Computed values

## Cd(IO3)2 in C2/c, gap: HSE06, wavelength: 589, thickness: 500
r²SCAN+rVV10 with independent particles and HSE06's gap, where absorption reaches 1 per μm results
remark: by direct transitions alone, 0.46 eV above the indirect gap
photon energy at which absorption reaches 1 per μm: 4.37 eV

## PtSi39 in I-4, start: r²SCAN
GW (G₀W₀@r²SCAN) results
theoretical band gap: 0.51 eV

## ThOsSi in Pnma
r2SCAN meta-GGA results
net magnetic moment: 0.00 μB/atom

## PbThI6 in P-31c
r2SCAN meta-GGA results
net magnetic moment: 0.00 μB/atom

## Te2I in P4/nmm
r²SCAN+rVV10 results
states at Fermi level: 0.264 per eV per atom

## AlHF2 in P1
r2SCAN meta-GGA results
hole self-trapping energy: 1.65 eV
depth of the self-trapped hole's level: 4.50 eV

## BeSnI4 in Cm
HSE06+D3 results
formation energy: -0.51 eV/atom

## YbNi4As2 in P42/mnm
r2SCAN meta-GGA results
density: 9.63 g/cm³
energy above competing phases: 1 meV/atom
cohesive energy: 4.37 eV/atom
states at Fermi level: 0.89 per eV per atom

## CrOCl in Pmmn, bands: r2scan
constrained RPA (on r²SCAN's bands without spin) results
repulsion U in the frontier d bands by constrained RPA: 3.6 eV
Hund's coupling J in the frontier d bands by constrained RPA: 0.47 eV
ratio U/W of the frontier d bands by constrained RPA: 1.92
ratio of the cost of moving an electron between two ions to its orbitals' spread by hopping: 3.65

## LaNiZn in P-62m
r2SCAN meta-GGA results
formation energy: -0.35 eV/atom

## Cr3Si-type Mo3Sn
DFT (PBEsol) results
formation energy: 0.02 eV/atom

## (011)-oriented CaAuPb surface in Pmmn
r2SCAN meta-GGA results
surface energy: 0.75 J/m2